Computed values

[r²SCAN+rVV10//rev-vdW-DF2] atomic Cl adsorbed on N-terminated ε-TaN(10-11) (remark: the same calculation in rev-vdW-DF2 missed its lab check on binding energies): adsorption Gibbs free energy ΔG_ads(T, p) at T = 200 °C and p = 10 Pa, harmonic approximation = -3.96 eV, adsorption Gibbs free energy ΔG_ads(T, p) at T = 300 °C and p = 10 Pa, harmonic approximation = -3.75 eV, adsorption Gibbs free energy ΔG_ads(T, p) at T = 400 °C and p = 10 Pa, harmonic approximation = -3.55 eV
[RPBE//rev-vdW-DF2] MoCl3 adsorbed on Mo(111) (remark: the same calculation in rev-vdW-DF2 missed its lab check on binding energies; some starts fell apart, so it may be short-lived): adsorption Gibbs free energy ΔG_ads(T, p) at T = 200 °C and p = 10 Pa, harmonic approximation = -4.19 eV, adsorption Gibbs free energy ΔG_ads(T, p) at T = 300 °C and p = 10 Pa, harmonic approximation = -3.91 eV, adsorption Gibbs free energy ΔG_ads(T, p) at T = 400 °C and p = 10 Pa, harmonic approximation = -3.62 eV
[rev-vdW-DF2] CH3CH2CH2CH3 on Rh(211) (remark: this method missed its lab check on binding energies): adsorption Gibbs free energy ΔG_ads(T, p) at T = 200 °C and p = 10 Pa, harmonic approximation = 0.42 eV, adsorption Gibbs free energy ΔG_ads(T, p) at T = 300 °C and p = 10 Pa, harmonic approximation = 0.65 eV, adsorption Gibbs free energy ΔG_ads(T, p) at T = 400 °C and p = 10 Pa, harmonic approximation = 0.87 eV
[r²SCAN+rVV10//rev-vdW-DF2] CH3I/θ-CuAl2(001) (Al-terminated) (remark: the same calculation in rev-vdW-DF2 missed its lab check on binding energies): adsorption Gibbs free energy ΔG_ads(T, p) at T = 200 °C and p = 10 Pa, harmonic approximation = 0.54 eV, adsorption Gibbs free energy ΔG_ads(T, p) at T = 300 °C and p = 10 Pa, harmonic approximation = 0.75 eV, adsorption Gibbs free energy ΔG_ads(T, p) at T = 400 °C and p = 10 Pa, harmonic approximation = 0.95 eV
[RPBE//rev-vdW-DF2] SiH2F2 on Co/Si-terminated CoSi(100) (remark: the same calculation in rev-vdW-DF2 missed its lab check on binding energies; some starts fell apart, so it may be short-lived): adsorption Gibbs free energy ΔG_ads(T, p) at T = 200 °C and p = 10 Pa, harmonic approximation = 0.54 eV, adsorption Gibbs free energy ΔG_ads(T, p) at T = 300 °C and p = 10 Pa, harmonic approximation = 0.78 eV, adsorption Gibbs free energy ΔG_ads(T, p) at T = 400 °C and p = 10 Pa, harmonic approximation = 1.01 eV
[r²SCAN+rVV10//rev-vdW-DF2] Ni(tmeda)Cl2 adsorbed on Ni/Si-terminated NiSi(010) (axes b < a < c), tmeda: tetramethylethylenediamine (remark: the same calculation in rev-vdW-DF2 missed its lab check on binding energies; may be bound too weakly, as this method favours another spin; some starts fell apart, so it may be short-lived): adsorption Gibbs free energy ΔG_ads(T, p) at T = 200 °C and p = 10 Pa, harmonic approximation = -1.20 eV, adsorption Gibbs free energy ΔG_ads(T, p) at T = 300 °C and p = 10 Pa, harmonic approximation = -0.92 eV, adsorption Gibbs free energy ΔG_ads(T, p) at T = 400 °C and p = 10 Pa, harmonic approximation = -0.64 eV
[optB88-vdW//rev-vdW-DF2] SiClI3 on Si-terminated C54-TiSi2(111) (remark: the same calculation in rev-vdW-DF2 missed its lab check on binding energies): adsorption Gibbs free energy ΔG_ads(T, p) at T = 200 °C and p = 10 Pa, harmonic approximation = 0.54 eV, adsorption Gibbs free energy ΔG_ads(T, p) at T = 300 °C and p = 10 Pa, harmonic approximation = 0.80 eV, adsorption Gibbs free energy ΔG_ads(T, p) at T = 400 °C and p = 10 Pa, harmonic approximation = 1.07 eV
[rev-vdW-DF2] CH3NCCH2 adsorbed on Si-terminated IrSi(011) (axes b < a < c) (remark: this method missed its lab check on binding energies): adsorption Gibbs free energy ΔG_ads(T, p) at T = 200 °C and p = 10 Pa, harmonic approximation = -1.15 eV, adsorption Gibbs free energy ΔG_ads(T, p) at T = 300 °C and p = 10 Pa, harmonic approximation = -0.85 eV, adsorption Gibbs free energy ΔG_ads(T, p) at T = 400 °C and p = 10 Pa, harmonic approximation = -0.55 eV
[rev-vdW-DF2] (CH3)3CNH2 on Ni(111) (remark: this method missed its lab check on binding energies): adsorption Gibbs free energy ΔG_ads(T, p) at T = 200 °C and p = 10 Pa, harmonic approximation = 0.08 eV, adsorption Gibbs free energy ΔG_ads(T, p) at T = 300 °C and p = 10 Pa, harmonic approximation = 0.34 eV, adsorption Gibbs free energy ΔG_ads(T, p) at T = 400 °C and p = 10 Pa, harmonic approximation = 0.60 eV
[rev-vdW-DF2] cyclo[CH(CH3)CH2CH2CH2CH2](ads) on Ru(0001) (remark: this method missed its lab check on binding energies): adsorption Gibbs free energy ΔG_ads(T, p) at T = 200 °C and p = 10 Pa, harmonic approximation = 0.43 eV, adsorption Gibbs free energy ΔG_ads(T, p) at T = 300 °C and p = 10 Pa, harmonic approximation = 0.68 eV, adsorption Gibbs free energy ΔG_ads(T, p) at T = 400 °C and p = 10 Pa, harmonic approximation = 0.94 eV
[r²SCAN+rVV10//rev-vdW-DF2] AlH3(ads) on Al3Ti(110) with Al termination (remark: the same calculation in rev-vdW-DF2 missed its lab check on binding energies): adsorption Gibbs free energy ΔG_ads(T, p) at T = 200 °C and p = 10 Pa, harmonic approximation = -0.97 eV, adsorption Gibbs free energy ΔG_ads(T, p) at T = 300 °C and p = 10 Pa, harmonic approximation = -0.72 eV, adsorption Gibbs free energy ΔG_ads(T, p) at T = 400 °C and p = 10 Pa, harmonic approximation = -0.48 eV
[r²SCAN+rVV10//rev-vdW-DF2] Al(CH2CHCH2)(CH3)2 on Al/Ni-terminated NiAl(110) (remark: the same calculation in rev-vdW-DF2 missed its lab check on binding energies): adsorption Gibbs free energy ΔG_ads(T, p) at T = 200 °C and p = 10 Pa, harmonic approximation = -0.20 eV, adsorption Gibbs free energy ΔG_ads(T, p) at T = 300 °C and p = 10 Pa, harmonic approximation = 0.09 eV, adsorption Gibbs free energy ΔG_ads(T, p) at T = 400 °C and p = 10 Pa, harmonic approximation = 0.38 eV